orthorhombic Ti<sub>2</sub>GaAl intermetallic (Pmmm, orthorhombic) / DFT-PBE / V/N 16.0 Å³ per atom
SrRuO3 (Pnma) / DFT-PBE / DOS within ~0.4 eV of E<sub>F</sub> 0.462 states/eV per atom / degree of spin polarisation around E<sub>F</sub> -39.18 %
rhombohedral gallium aluminum phosphide GaAlP<sub>2</sub> (R3m, rhombohedral), Ni replacing Al, 1 in 7 / DFT (LDA) (remark: doubtful: it includes the strain energy of another functional's geometry) / ΔE<sub>sub</sub> 2.52 eV
trigonal C1 Ge2 Si3 (P3m1, trigonal), (11-20) surface plane, 5.5 Å film / PET-OMat-S (machine-learned potential) / surface energy 0.70 J/m2
rhombohedral aluminum gallium zinc oxide AlGaZnO<sub>4</sub> (R3m, rhombohedral), N replacing O (next to 3 Ga), 25% N / DFT-PBE / net μ<sub>spin</sub> per cell 1 μB / largest atomic spin magnetic moment 0.503 μB
rhombohedral Al4 As2 P1 Sb1 (R3m, rhombohedral), (11-20) surface plane, 10.2 Å film / HSEsol / ionization potential (IP) 5.45 eV
Hf2TiSe6 (C2/m), In substituting for Hf, 25% In / PBE+D3(BJ) / lattice constant a 13.56 Å / unit-cell parameter b 3.660 Å / unit-cell edge length c 8.720 Å / doped-site bond distance d<sub>avg</sub>, averaged over the 6 nearest neighbours 2.743 Å / change in average atomic volume 0.885 %
monoclinic AlFe<sub>3</sub>Co intermetallic (Cm, monoclinic) / MACE-MPA-0 (machine-learned potential) / V/N 12.0 Å³ per atom